Computed values

Within HSE06 hybrid DFT, interstitial Ti in diamond cubic Si (space group Fd-3m) (charge +1, spin 3/2, about Td symmetry, nucleus: Si with 4 Si at 2.35 to 2.36 Å, 4.53 Å from the atom with the most spin, mean of 12 alike) (remark: the isotropic part lacks core polarization) is found to have a ²⁹Si Fermi contact term of -2.02 MHz and a b(²⁹Si) (A∥ = a + 2b) of -0.13 MHz.
Ruthenium diffusing interstitially in wurtzite AlN (path: the lowest for long-range travel within one plane, charge +2) was studied in DFT (PBEsol) (remark: a rival form or path lies close; not checked against measurements), where its lowest principal component of the activation elastic dipole tensor, transition state minus the orientation average of the ground state (positive if the crystal expands) equals -2.5 eV, its middle principal value of the elastic dipole difference between the transition state and the orientational average of the ground state, positive for expansion equals 7.0 eV and its ΔP$_{max}$, largest principal elastic dipole of the transition state after subtracting the orientation-averaged ground-state dipole (positive for dilatation of the crystal) equals 17.9 eV.
polar orthorhombic (Pca21) HfO2 with La on 6.25% of the cation sites and Ta on 6.25% of the cation sites ((001) film at -2% biaxial strain, one quasi-random Hf28La2Ta2O64 cell) was studied in r2SCAN+rVV10, where its mean La charge state from Bader partitioning, positive for electron loss equals 2.14 e, its mean Hf charge state from Bader partitioning, positive for electron loss equals 2.72 e, its mean Ta charge state from Bader partitioning, positive for electron loss equals 3.04 e and its mean O charge state from Bader partitioning, positive for electron loss equals -1.35 e.
Within DFT (PBEsol), O-doped wurtzite Al$_{0.75}$Sc$_{0.25}$N with O on 6.25% of anion sites and charge-compensating vacancies on 2.08% of cation sites ((0001) film, equibiaxial strain +2%, one SQS realization, cell contents Al$_{35}$Sc$_{12}$N$_{45}$O$_3$) (remark: not checked against measurements) is found to have a static dielectric tensor component ε$_{11}$ = ε$_{22}$ at constant strain (3 ∥ c) of 9.70 and a static dielectric constant along c at fixed strain of 13.50.
S on O's site in InGaZnO4 (space group P2/m) (Ga and Zn ordered in rows, charge +3, spin 1/2, on the O site with 3 In and 1 Zn at a mean 2.12 Å, about C1 symmetry) was studied in r2SCAN on HSE06 geometries (remark: this charge is never the stable one), where its summed spin population Σρ(Ga) equals 0.00 electrons, its summed spin population Σρ(In) equals 0.01 electrons, its summed spin population Σρ(O) equals 0.48 electrons, its summed spin population Σρ(S) equals 0.47 electrons and its summed spin population Σρ(Zn) equals 0.04 electrons.
Within scalar-relativistic r2SCAN, the isolated neutral Ar–Cs diatomic system (lowest electronic state located, positive if the negative end points away from Cs) is found to have a dipole moment at a separation of 0.6 Å of -2.49 D, a dipole moment at a separation of 0.7 Å of -0.27 D, a dipole moment at a separation of 0.8 Å of 1.08 D, a dipole moment at a separation of 0.9 Å of 0.02 D, a dipole moment at a separation of 1 Å of -0.10 D and a dipole moment at a separation of 1.1 Å of 0.88 D.
Within r2SCAN meta-GGA, an O atom (bonded to 1 In, 1 Ga and 1 Zn at 1.80 to 2.09 Å) (the higher in coupling of 2 such) in amorphous InGaZnO_x (In/Ga/Zn molar ratio 2/2/1) (defect-free, melt-quenched sample 4) (remark: such values missed their lab check; a learned potential made the glass) is found to have a ¹⁷O quadrupole coupling C_Q (eQV_zz/h) of 4.83 MHz and a quadrupole asymmetry parameter η of 0.77.
Within HISS, an O vacancy with added N near the interface of amorphous HfO2 on amorphous In3GaZn2O8 (0.5 Å into the amorphous In3GaZn2O8 from interface 2) (remark: one site in one model; shallow levels aren't counted; includes a wider rearrangement of the stack) is found to have a lowest-formation-energy charge state with the Fermi level at the valence band edge of amorphous In$_3$GaZn$_2$O$_8$ of 3 e and a q at E$_F$ = E$_{CBM}$ of amorphous In$_3$GaZn$_2$O$_8$ of -1 e.